DFT results

ordered Hf0.5Zr0.5O2 (Pc, #7), complex of a La substitutional on Hf and a Sc substitutional on Hf, polar orthorhombic phase, Hf and Zr in alternate (001) planes, charge -1, spin 1/2, about C1 symmetry, nucleus: Zr with 7 O at 2.02 to 2.29 Å, 2.09 Å from the atom with the most spin by PBEsol on HSE06 geometries (remark: this charge is never the stable one; the isotropic part lacks core polarization) => axial ⁹¹Zr hyperfine coupling b (A∥ = a + 2b) 0.50 MHz